DFT results

compound  symmetry  system  functional  remark  result
OH-covered a-SiO2 with 4.1 OH sites per nm²  -  reaction O-H* + O-Ta(NtBu)(NMe2)2* → (O)2Ta(NtBu)(NMe2)* + HNMe2 (later ligand exchange; following O-H* + Ta(NtBu)(NMe2)3 → O-Ta(NtBu)(NMe2)2* + HNMe2; the grafted Ta is bonded to one O of the surface), 1.45 nm² cell  transition-state theory on HSE06-D3(BJ)//r2SCAN+rVV10  r2SCAN+rVV10 missed its lab check on barriers; may be largely strain; one patch of a glass that a learned potential made  log₁₀[k(100 °C)/s⁻¹] for the barrier-crossing step 6.0; log₁₀[k(200 °C)/s⁻¹] for the barrier-crossing step 7.2; log₁₀[k(300 °C)/s⁻¹] for the barrier-crossing step 8.0; log₁₀[k(400 °C)/s⁻¹] for the barrier-crossing step 8.6
amorphous In-Ga oxide (In:Ga = 1:2)  -  In atom (bonded to 6 O; 3.75 Å from the defect) at interstitial H (charge +1; as a hydroxyl; nearest metals Ga at 2.5 Å, Ga at 2.7 Å, Ga at 2.7 Å, In at 2.7 Å and Ga at 3.3 Å)  r²SCAN  such values missed their lab check, which had only other elements; a learned potential made the glass; the sign means little, as η is near 1  C_Q (e²qQ/h) of ¹¹⁵In -299 MHz; electric field gradient asymmetry parameter 0.90
SiF4 adsorbed on the Si-terminated HfSi(210) surface (b < c < a)  -  -  detailed balance with unit sticking on optB88-vdW//rev-vdW-DF2  the same calculation in rev-vdW-DF2 missed its lab check on binding energies  log10 of the rate constant for desorption in s⁻¹ at 200 °C 10.9; log10 of the rate constant for desorption in s⁻¹ at 300 °C 11.5; log10 of the rate constant for desorption in s⁻¹ at 400 °C 11.9
cleavage of the Si-O bond of SiH(SiH3)2-OH, a cluster model of silicon, by H₂O in aqueous solution  -  3 further explicit waters, in pure water, associative path  ωB97M-V/SMD//B3LYP-D4  this method missed its lab check  Gibbs free energy of the reactant complex relative to the separated reactants at 25 °C 12.8 kJ/mol; G_rel of the 1st intermediate (adduct, T = 25 °C, referenced to separated reactants) 95.8 kJ/mol; free energy of intermediate 2 (an adduct) with respect to the isolated reactants at 25 °C 83.9 kJ/mol; TS3 free energy vs. free reactants (Si-O bond rupture, 25 °C) 86.1 kJ/mol; product-complex free energy at 25 °C, referenced to the free reactants 12.9 kJ/mol
the reaction Ir(EtCp)(cod)(g) + 13/12 HCHO(g) → Ir(s) + 13/6 cyclo[C(CHCH3)CHCHCHCH](g) + 11/12 CH4(g) + 13/12 H2O(g)  -  cod: 1,5-cyclooctadiene  ωB97M-V with measured sublimation enthalpies  this method missed its lab check  heat of reaction at 298 K (ΔH) 0.38 eV
β-silicon nitride  -  O_N-H_i, on the N site with 3 Si neighbours at a mean 1.73 Å, net spin 0 μB at charge +2 and 1 μB at charge +1  HISS  one charge is never the lowest (negative U); the pair isn't bound at some charges; this method missed its lab check  double donor level (+/2+) above E_v 4.57 eV; double donor level (+/2+) below E_c 2.05 eV
Mg-doped 3C-SiC (F-43m, 7.6×10²⁰ cm⁻³, 1.56% of C sites substituted)  -  periodic array of neutral dopants, at the undoped r2SCAN lattice, site symmetry 3m, no spin-orbit coupling  TASK on r2SCAN geometries  not checked against measurements; another form is close in energy, and other methods may prefer it  cell volume times rms matrix element of the dopant potential between valence states separated by 0.62 Å⁻¹ and lying 0.14 eV from the band edge 18 eV Å³
sinoite (disilicon dinitride oxide)  -  B_Si-P_Si, charge 0, C1 symmetry  r²SCAN  -  bond length r(P–O) in the defect centre 1.476 Å; average distance between the defect B atom and 3 neighboring N atoms 1.489 Å; net μ_spin 0 μ_B
diamond cubic silicon  -  Ge_Si-Si_i, net spin 0 μB at charge +2 and 1 μB at charge +1  r2SCAN + one-dimensional multiphonon theory with HSE06 coupling  one charge is never the lowest (negative U); from an extrapolated curve; near or past the s-wave limit, so it only shows fast capture; such values missed their lab check badly, and real capture can be far faster  electron-capture cross section of the +2 charge state at room temperature, direct multiphonon process 1.8e-13 cm²
free-standing (010) slab of polar orthorhombic (Pca21) ZrO2 with 6 cation layers  -  polar axis c, 2×1 cell, bare, doped with 1 Ti for Zr per 54 Å² cell, dopants in the second cation layer  r2SCAN+rVV10  not checked against measurements  layer-resolved mean bond-vector change on doping, cation layer 1 from the dopant side 0.10 Å; layer-resolved mean bond-vector change on doping, cation layer 2 from the dopant side 0.15 Å; layer-resolved mean bond-vector change on doping, cation layer 3 from the dopant side 0.08 Å; layer-resolved mean bond-vector change on doping, cation layer 4 from the dopant side 0.02 Å; layer-resolved mean bond-vector change on doping, cation layer 5 from the dopant side 0.01 Å; layer-resolved mean bond-vector change on doping, cation layer 6 from the dopant side 0.01 Å
free-standing (101) slab of polar orthorhombic (Pca21) HfO2 with 8 cation layers  -  polar axis c, with 1 × (NH2⁻ added on the positive face and H⁺ added on the negative face) per 36 Å² cell  HSE06 on r2SCAN+rVV10 geometries  not checked against measurements; the bare film is only metastable  reaction energy relative to the bare film per pair of charges added to the surfaces, with uptake of NH3 (negative if favorable) -2.417 eV
Zn-Si co-doped h-BN-like GaN (16.7% Zn, 16.7% Si of cation sites), constrained to be planar  -  clamped to the wurtzite phase's (0001) plane at +2% biaxial strain, one quasi-random Ga32Zn8Si8N48 cell  HSE06 on r2SCAN+rVV10 geometries  not checked against measurements  E_VBM − E_VBM(wurtzite film), aligned at the anions 0.08 eV; lowest unoccupied level with respect to that of the wurtzite film, using the anions for alignment 0.18 eV
Ru(0001), with a quarter layer of O in hcp hollows (2×2)  -  band of the umbrella of CH3 bonded to Al (one mode per cell) at the reacting site after the step AlMe3 → AlMe2* + Me*, 1.0 nm² cell  r2SCAN+rVV10  not checked against measurements; the product may have lower forms  infrared intensity per cell for polarization perpendicular to the surface 4.9 km/mol
the aqueous cleavage of the Si-N bond of Si(NHSiH3)3-NH2 (a cluster model of silicon nitride) by NH3  -  3 further explicit waters, etchant at 1 mol/L, associative path  r2SCAN-D4/SMD//B3LYP-D4  this method missed its lab check  Gibbs free energy of the reactant complex relative to the separated reactants at 25 °C 19.5 kJ/mol; Gibbs free energy of the first transition state (Si-O bond formation and H transfer) relative to the separated reactants at 25 °C 56.3 kJ/mol; G_rel of the 1st intermediate (adduct, T = 25 °C, referenced to separated reactants) 57.5 kJ/mol; relative free energy of the second transition structure (H transfer) at 25 °C, with the sum of the isolated reactants set to zero 52.7 kJ/mol; free energy of intermediate 2 (an adduct) with respect to the isolated reactants at 25 °C 3.8 kJ/mol; ΔG(isolated reactants → TS3) at 25 °C with the Si-N bond forming in TS3 66.9 kJ/mol
amorphous In-Zn mixed oxide with a molar In-to-Zn ratio of 1:1  -  Zn atom (bonded to 4 O at 1.96 to 2.08 Å), defect-free, quenched sample 5  r2SCAN with semicore states  such values missed their lab check; a learned potential made the glass  C_Q(⁶⁷Zn) -15.5 MHz
MFM capacitor at V = 0 (film: Pca21 HfO2 (001), both electrodes: TiN (111) with Ti termination)  -  8 cation planes thick, rock-salt TiN strained to fit the film, abrupt single-domain model, polarization counted from cubic fluorite, with 1 O removed for each outermost cation at its top interface, at the bottom electrode  TASK on r2SCAN+rVV10 geometries  the same calculation in r2SCAN+rVV10 missed its lab check; electrons in the film probably pin an interface's barrier; includes any change in the interface's bonding  electron barrier with polarization pointing away from the electrode minus that with it pointing toward the electrode -0.30 eV
ZrO2 in the polar orthorhombic Pca2_1 phase  -  (011) film at -3% biaxial strain, uniform polarization reversal with oxygen crossing the cation planes, through Pbcm  HSE06 on r2SCAN+rVV10 geometries  not checked against measurements  energy barrier for polarization reversal 147.8 meV per formula unit
the Si adatom on Mo/Si-terminated C11b MoSi2(110)  -  ideal cut  RPBE  not checked against measurements; this ideal face wouldn't be stable in equilibrium; may not be converged with the cell's size  E_f,eff (300 °C, stoichiometric bulk reference) -0.38 eV
diffusive transport of rhenium along the Rh(111)/TiN(111) coincidence interface (TiN terminated by Ti)  -  matched at 16:13 surface cells, rotated by 13.9°, TiN strained by -0.4% and -0.4%  r²SCAN  this method missed its lab check; an idealized interface; metastable, as the host can rebuild around the defect; not relaxed in its magnetic state  E_m(Re_Rh–V_Rh) along [-101] 2.68 eV; E_m(Re_Rh–V_Rh) along [1-21] 2.68 eV
SiCl4* on NbSi2(10-12) (Si-terminated) with 16.3 F per nm² pre-adsorbed  -  1.53 nm² cell  rev-vdW-DF2  this method missed its lab check on clean surfaces; the surface itself rearranges; the layer rearranges into a lower form than its reference; the layer has a lower arrangement that the search missed; may include a further rebuilding of the surface  adsorption energy, with more negative values meaning stronger binding -0.31 eV; coverage-induced change in adsorption energy from the clean surface (positive if weaker) 0.09 eV
bare WC(0001), ending in W  -  ordered monolayer of the carboxylic acid C19H38O2 (R-COOH → RCOO* + ½ H2, R = octadecyl), 3.9 molecules per nm², 2 per cell  rev-vdW-DF2  this kind of calculation missed its lab check; a carboxylate has bent over, and binds through its carbon too  d_SAM (top uncoated-surface atom to top adsorbate atom, excl. H) 18.6 Å
hexagonal La2O3  P-3m1  Sn on La's site, net spin 1 μB at charge -2 and 0 μB at charge -3  HSE06  one charge is never the lowest (negative U); the same atoms are lower as another defect; the host also self-traps holes; such energies were too low in their lab check  vertical emission energy for radiative hole capture at charge state -3 3.29 eV; vertical excitation energy from the VBM to the defect level, initial charge state -2 5.20 eV
AlN(10-10), with one NH2 on each top Al and one H on each top N  -  Hf atom (bonded to 4 N, and to N of the surface) of intact adsorbed Hf(NMe2)4, coverage 1.08 per nm²  r2SCAN ΔSCF on r2SCAN+rVV10 geometries  its lab check passed, but had no case like this; its calibration, in a metal, may not carry over; less sure for a transition metal in a compound  Hf 4f7/2 core ionization energy (relative to the vacuum level of the surface with no adsorbate, calibrated using one experimental peak) 18.94 eV
Hf0.75Zr0.25O2 (polar orthorhombic Pca2₁) doped with La on 6.25% of the cation sublattice and charge-balanced by vacancies on 1.56% of O sites  -  stress-free, one quasi-random Hf23Zr7La2O63 cell, uniform polarization reversal with the polar and spacer layers swapping roles  r²SCAN  not checked against measurements  energy barrier for polarization reversal 59.9 meV per formula unit; energy of the switched state referenced to the as-built state, dopants staying on the same sites 28.9 meV per formula unit; P_sp (half the switching charge along c) 44.3 μC cm⁻²